DFT results

Formula  Case  Method  Remark  Infrared intensity (per cell, field normal to the surface) [km/mol]
(101) surface of α-cristobalite SiO2 with 4.9 Q³ silanols/nm²  band of the bend of NH bonded to Mo and N (the lower in wavenumber of 2 such; one mode per cell) at the reacting site after the step O-MoCl4* + N2H4 → O-MoCl3(NHNH2)* + HCl (earlier: MoCl5 binds at O-H and loses Cl as HCl), lateral cell size 1.6 nm²  r2SCAN+rVV10  not checked against measurements; the product may have lower forms  29